{"compound": "ZrAgCu", "space_group": "I4mm", "method": "DFT (PBEsol)", "density of states within about 0.2 eV of the Fermi energy [states/eV per atom]": 0.529, "mean Fermi speed [10⁵ m/s]": 2.738, "Voigt–Reuss–Hill shear modulus [GPa]": 25.98, "Hill Young's modulus EH [GPa]": 73.24, "c11 [GPa]": 140.4, "c12 [GPa]": 139.6}
{"compound": "AuAgIn₂", "space_group": "Pm", "method": "DFT (LDA)", "density of states within about 0.2 eV of the Fermi energy [states/eV per atom]": 0.280, "mean Fermi speed [10⁵ m/s]": 11.15}
{"compound": "NiCuSb₂", "space_group": "P-3m1", "system": "(11-20) plane strained biaxially by +2%, remaining dimensions unchanged", "method": "optB88-vdW", "density of states within about 0.2 eV of the Fermi energy [states/eV per atom]": 0.387, "mean Fermi speed [10⁵ m/s]": 7.224}
{"compound": "Au₃Zn", "space_group": "P4/mmm", "method": "DFT (LDA)", "density of states within about 0.2 eV of the Fermi energy [states/eV per atom]": 0.268, "mean Fermi speed [10⁵ m/s]": 11.54}
{"compound": "TaMoW₆", "space_group": "Cmmm", "method": "DFT (LDA)", "density of states within about 0.2 eV of the Fermi energy [states/eV per atom]": 0.440}
{"compound": "YRu₂GeSi", "space_group": "I4mm", "method": "HSE12+SOC", "remark": "doubtful: the average over energy may be far from the value at the Fermi level itself, and can even change the other way", "density of states within about 0.2 eV of the Fermi energy [states/eV per atom]": 0.322}
{"compound": "VRuCoSi₃", "space_group": "R3m", "system": "+2% (0001) biaxial strain", "method": "r2SCAN+rVV10", "density of states within about 0.2 eV of the Fermi energy [states/eV per atom]": 0.826, "half-trace of the in-plane stress tensor (compression negative) [GPa]": 5.397}
{"compound": "CuAu2NiIn", "space_group": "P3m1", "method": "BEEF-vdW", "density of states within about 0.2 eV of the Fermi energy [states/eV per atom]": 0.591}
{"compound": "TaSnSe2", "space_group": "P-6m2", "system": "-2.25% uniaxial strain along [1-100]", "method": "r2SCAN+SOC", "density of states within about 0.2 eV of the Fermi energy [states/eV per atom]": 0.377, "mean Fermi speed [10⁵ m/s]": 5.396}
{"compound": "BiTe₂", "space_group": "C2/m", "method": "DFT (PBEsol)", "density of states within about 0.2 eV of the Fermi energy [states/eV per atom]": 0.440}
{"compound": "Zr₃N₂", "space_group": "R-3m", "system": "using the Ti₃N₂ cell parameters", "method": "hybrid DFT (HSE06)", "density of states within about 0.2 eV of the Fermi energy [states/eV per atom]": 0.239}
{"compound": "CaCuC₂", "space_group": "Amm2", "method": "rev-vdW-DF2", "density of states within about 0.2 eV of the Fermi energy [states/eV per atom]": 0.312, "mean Fermi speed [10⁵ m/s]": 4.355}